Computed values

With r²SCAN, we obtain for an O atom (bonded to 2 Ga and 2 Zn; 3.01 Å from the defect) at interstitial H (charge +1; as a hydroxyl; nearest metals Zn at 2.4 Å, Zn at 2.5 Å, In at 2.7 Å, Ga at 2.7 Å and Zn at 2.8 Å) in a-InGaZnO4 (cooling rate 3 K/ps) (remark: such values missed their lab check; a learned potential made the glass; includes a lasting rearrangement of the glass) a ¹⁷O C_Q of -2.88 MHz and an asymmetry parameter η of the electric field gradient tensor of 0.26.